Computed values

- ordered Hf2IrPdSnSb0.5As0.5 in R3m: MS2 magnetization M 0.00 μB per atom
- Al2MgSb4Sn in I-4: r²SCAN+rVV10 magnetization M 0.00 μB per atom
- CoGa6Sr in P4/mmm: r²SCAN magnetization M 0.00 μB per atom
- Ge3La4 in I-43d: r²SCAN+rVV10 magnetization M 0.00 μB per atom
- Hg2O3Ti6 in P-3m1: r²SCAN (remark: the magnetic order is undecided) magnetization M 0.00 μB per atom
- Al2CdGa2Sb6Si in I-42d: r²SCAN+rVV10 magnetization M 0.00 μB per atom
- ordered Na0.5Li0.5ZnGaSi3S3 in C2/m: r²SCAN+rVV10 magnetization M 0.00 μB per atom
- Cu16Cd8RuSi7Te8S24 in Cm: r²SCANh magnetization M 0.00 μB per atom
- GdZr6MoO16 in I422: r²SCAN (remark: the magnetic order is undecided) magnetization M 0.33 μB per atom
- PaAl2 in P6/mmm: r²SCAN magnetization M 0.00 μB per atom
- BaO6PaTa in P312: r²SCAN magnetization M 0.00 μB per atom
- Cu21Mn3O32P5Si3 in P3: r²SCAN magnetization M 0.00 μB per atom
- LiRhSnZn in F-43m: r²SCAN magnetization M 0.00 μB per atom
- AuCs2 in P-3m1: r²SCAN+rVV10 (remark: the magnetic order is undecided) magnetization M 0.15 μB per atom
- Ta2Bi in P4/nmm: rev-vdW-DF2 magnetization M 0.00 μB per atom
- Ca3MgSnTe5 in R3m: r²SCAN magnetization M 0.00 μB per atom
- ordered Sn0.75Ge0.25S2 in R-3m: r²SCAN+rVV10 magnetization M 0.00 μB per atom
- Al4FeLiO8 in F-43m: r²SCAN+U magnetization M 0.00 μB per atom
- CuNSc3Zn2 in P4/nmm: r²SCAN (remark: the magnetic order is undecided) magnetization M 0.06 μB per atom
- Na4Li3Ag2Mg3Te8 in P3m1: r²SCAN magnetization M 0.00 μB per atom
- Cu2S2SeSi in Cc: HSE06 magnetization M 0.00 μB per atom
- SrLa2W2ReN9 in P3c1: r²SCAN magnetization M 0.00 μB per atom
- AuGe5Na3 in P-62m: r²SCAN+rVV10 magnetization M 0.00 μB per atom
- AlLiO4Si in Pnma: r²SCAN magnetization M 0.00 μB per atom